formula  space group  functional  result
Fe2NiAl4  I4/mmm, No. 139  r2SCAN  field gradient Vzz (Fe) 3.18 ×10²¹ V/m²; field gradient's asymmetry (Fe) 0.09; field gradient Vzz (Ni) 2.40 ×10²¹ V/m²; field gradient's asymmetry (Ni) 0.00; quadrupole coupling size (Ni) 9.41 MHz; highest NQR line (Ni) 4.71 MHz
SrAg2MnBr8  P2/m, No. 10  r2SCAN+U+rVV10  field gradient Vzz (Ag) -4.25 ×10²¹ V/m²; field gradient's asymmetry (Ag) 0.66; field gradient Vzz (Sr) -4.32 ×10²¹ V/m²; field gradient's asymmetry (Sr) 0.47; quadrupole coupling size (Sr) 31.9 MHz; highest NQR line (Sr) 5.21 MHz
PbCdSn2Br8  P2/m  r2SCAN+rVV10  field gradient Vzz (Pb) -6.93 ×10²¹ V/m²; field gradient's asymmetry (Pb) 0.86; field gradient Vzz (Cd) 2.08 ×10²¹ V/m²; field gradient's asymmetry (Cd) 0.35; field gradient Vzz (Sn) -1.70 ×10²¹ V/m²; field gradient's asymmetry (Sn) 0.71
C12H22N2O2S2  P-1, No. 2  r2SCAN+rVV10  field gradient Vzz (O) -14.6 ×10²¹ V/m²; field gradient's asymmetry (O) 0.30; quadrupole coupling size (O) 9.07 MHz; highest NQR line (O) 2.67 MHz; field gradient Vzz (N) -8.85 ×10²¹ V/m²; field gradient's asymmetry (N) 0.01
MgAtBr  C2/m, No. 12  r2SCAN+rVV10  field gradient Vzz (Br) -6.03 ×10²¹ V/m²; field gradient's asymmetry (Br) 0.56; quadrupole coupling size (Br) 45.0 MHz; highest NQR line (Br) 23.7 MHz
Rb3K3SrI8  R-3m, No. 166  r2SCAN+rVV10  field gradient Vzz (Rb) -1.25 ×10²¹ V/m²; field gradient's asymmetry (Rb) 0.56; quadrupole coupling size (Rb) 4.03 MHz; highest NQR line (Rb) 2.12 MHz; field gradient Vzz (K) 0.36 ×10²¹ V/m²; field gradient's asymmetry (K) 0.52
Sr2CaRh3O8  R3m, No. 160  r2SCAN  field gradient Vzz (Ca) 0.81 ×10²¹ V/m²; field gradient's asymmetry (Ca) 0.00; quadrupole coupling size (Ca) 0.795 MHz; highest NQR line (Ca) 0.170 MHz; field gradient Vzz (Rh) 5.25 ×10²¹ V/m²; field gradient's asymmetry (Rh) 0.17
HfCu3Si2  C2/m, No. 12  r2SCAN  field gradient Vzz (Hf) 7.72 ×10²¹ V/m²; field gradient's asymmetry (Hf) 0.34; quadrupole coupling size (Hf) 629 MHz; highest NQR line (Hf) 133 MHz
AsN4S4F5  P2_1/m, No. 11  r2SCAN+rVV10  field gradient Vzz (As) -2.53 ×10²¹ V/m²; field gradient's asymmetry (As) 0.03; quadrupole coupling size (As) 19.1 MHz; highest NQR line (As) 9.53 MHz
Pt6Ga8Al  R-3, No. 148  r2SCAN  field gradient Vzz (Al) 4.39 ×10²¹ V/m²; field gradient's asymmetry (Al) 0.00; quadrupole coupling size (Al) 15.6 MHz; highest NQR line (Al) 4.67 MHz
V3Mo2Al  P4/mmm  r2SCAN  field gradient Vzz (Mo) -0.32 ×10²¹ V/m²; field gradient's asymmetry (Mo) 0.00; quadrupole coupling size (Mo) 0.172 MHz; highest NQR line (Mo) 0.052 MHz; field gradient Vzz (Al) -1.68 ×10²¹ V/m²; field gradient's asymmetry (Al) 0.00
Na2CaZrSe4  P2/m  r2SCAN+rVV10  field gradient Vzz (Ca) 0.72 ×10²¹ V/m²; field gradient's asymmetry (Ca) 0.76; quadrupole coupling size (Ca) 0.714 MHz; highest NQR line (Ca) 0.144 MHz; field gradient Vzz (Zr) -6.19 ×10²¹ V/m²; field gradient's asymmetry (Zr) 0.09
arsenopyrite-type RuSbTe  -  r2SCAN  field gradient Vzz (Ru) -6.51 ×10²¹ V/m²; field gradient's asymmetry (Ru) 0.29; quadrupole coupling size (Ru) 72.5 MHz; highest NQR line (Ru) 21.4 MHz; field gradient Vzz (Sb) 30.5 ×10²¹ V/m²; field gradient's asymmetry (Sb) 0.32
SrCaZn2In2  P-3m1, No. 164  r2SCAN  field gradient Vzz (Sr) -1.58 ×10²¹ V/m²; field gradient's asymmetry (Sr) 0.00; quadrupole coupling size (Sr) 11.6 MHz; highest NQR line (Sr) 1.94 MHz; field gradient Vzz (Ca) 0.94 ×10²¹ V/m²; field gradient's asymmetry (Ca) 0.00
Nb4ZnC2Sb  P-6m2  r2SCAN  field gradient Vzz (Sb) -14.1 ×10²¹ V/m²; field gradient's asymmetry (Sb) 0.00; quadrupole coupling size (Sb) 185 MHz; highest NQR line (Sb) 55.5 MHz
Au2SnSb  P4/mmm, No. 123  r2SCAN  field gradient Vzz (Sn) 1.33 ×10²¹ V/m²; field gradient's asymmetry (Sn) 0.00; field gradient Vzz (Sb) 3.13 ×10²¹ V/m²; field gradient's asymmetry (Sb) 0.00; quadrupole coupling size (Sb) 41.0 MHz; highest NQR line (Sb) 12.3 MHz
V6GeAs  Pm-3, No. 200  r2SCAN  field gradient Vzz (V) 0.97 ×10²¹ V/m²; field gradient's asymmetry (V) 0.81; quadrupole coupling size (V) 1.22 MHz; highest NQR line (V) 0.243 MHz; field gradient Vzz (Ge) 0.00 ×10²¹ V/m²; field gradient Vzz (As) 0.00 ×10²¹ V/m²
YTiZn2  P4/mmm, No. 123  r2SCAN  field gradient Vzz (Zn) -0.70 ×10²¹ V/m²; field gradient's asymmetry (Zn) 0.63; quadrupole coupling size (Zn) 2.06 MHz; highest NQR line (Zn) 0.578 MHz
Hf2Zr7Rh2  C2/m, No. 12  r2SCAN  field gradient Vzz (Hf) -11.6 ×10²¹ V/m²; field gradient's asymmetry (Hf) 0.90; quadrupole coupling size (Hf) 947 MHz; highest NQR line (Hf) 185 MHz; field gradient Vzz (Rh) -8.38 ×10²¹ V/m²; field gradient's asymmetry (Rh) 0.30
YSc3As4  Cmmm, No. 65  r2SCAN  field gradient Vzz (Y) -0.24 ×10²¹ V/m²; field gradient's asymmetry (Y) 0.72
Ac4NiAl3O12  I4/mmm, No. 139  r2SCAN+U  field gradient Vzz (Ni) -8.74 ×10²¹ V/m²; field gradient's asymmetry (Ni) 0.00; quadrupole coupling size (Ni) 34.2 MHz; highest NQR line (Ni) 17.1 MHz; field gradient Vzz (Ac) -2.54 ×10²¹ V/m²; field gradient's asymmetry (Ac) 0.40
Mn2AuGa  P4/mmm, No. 123  r2SCAN  field gradient Vzz (Mn) -1.40 ×10²¹ V/m²; field gradient's asymmetry (Mn) 0.21; quadrupole coupling size (Mn) 11.2 MHz; highest NQR line (Mn) 3.32 MHz; field gradient Vzz (Ga) -4.86 ×10²¹ V/m²; field gradient's asymmetry (Ga) 0.00
KTl2InBr6  R-3, No. 148  r2SCAN+rVV10  field gradient Vzz (In) 0.129 ×10²¹ V/m²; field gradient's asymmetry (In) 0.00; quadrupole coupling size (In) 2.42 MHz; highest NQR line (In) 0.403 MHz; field gradient Vzz (Br) 22.2 ×10²¹ V/m²; field gradient's asymmetry (Br) 0.17
Rb2CuCrS4  Fddd, No. 70  r2SCAN+rVV10  field gradient Vzz (S) -5.03 ×10²¹ V/m²; field gradient's asymmetry (S) 0.18; quadrupole coupling size (S) 8.43 MHz; highest NQR line (S) 4.24 MHz
PbUF6  Cmme, No. 67  r2SCAN+U  field gradient Vzz (Pb) 5.89 ×10²¹ V/m²; field gradient's asymmetry (Pb) 0.27
C5H13NO  P2_12_12_1, No. 19  r2SCAN+rVV10  field gradient Vzz (O) 15.7 ×10²¹ V/m²; field gradient's asymmetry (O) 0.92; quadrupole coupling size (O) 9.69 MHz; highest NQR line (O) 2.60 MHz; field gradient Vzz (N) -7.67 ×10²¹ V/m²; field gradient's asymmetry (N) 0.35
GaAsO3  Pcca  r2SCAN  field gradient Vzz (Ga) -6.48 ×10²¹ V/m²; field gradient's asymmetry (Ga) 0.67; quadrupole coupling size (Ga) 26.8 MHz; highest NQR line (Ga) 14.4 MHz; field gradient Vzz (As) -26.7 ×10²¹ V/m²; field gradient's asymmetry (As) 0.63
YCo3ZnB  P6/mmm  r2SCAN  field gradient Vzz (Co) 2.90 ×10²¹ V/m²; field gradient's asymmetry (Co) 0.67; quadrupole coupling size (Co) 29.5 MHz; highest NQR line (Co) 6.02 MHz; field gradient Vzz (Zn) -4.96 ×10²¹ V/m²; field gradient's asymmetry (Zn) 0.00
TlV(SO4)2  R-3, No. 148  r2SCAN+U  field gradient Vzz (S) -2.78 ×10²¹ V/m²; field gradient's asymmetry (S) 0.00; quadrupole coupling size (S) 4.66 MHz; highest NQR line (S) 2.33 MHz
C22H25NO5S  P1, No. 1  r2SCAN+rVV10  field gradient Vzz (N) -9.23 ×10²¹ V/m²; field gradient's asymmetry (N) 0.29; quadrupole coupling size (N) 4.56 MHz; highest NQR line (N) 3.75 MHz; field gradient Vzz (S) 17.6 ×10²¹ V/m²; field gradient's asymmetry (S) 0.89
Ca3Pd2Ga3Ge  P-62m  r2SCAN  field gradient Vzz (Ge) 2.57 ×10²¹ V/m²; field gradient's asymmetry (Ge) 0.00; quadrupole coupling size (Ge) 12.2 MHz; highest NQR line (Ge) 2.03 MHz
C13H17NO4  P-1, No. 2  r2SCAN+rVV10  field gradient Vzz (N) -9.39 ×10²¹ V/m²; field gradient's asymmetry (N) 0.26; quadrupole coupling size (N) 4.64 MHz; highest NQR line (N) 3.79 MHz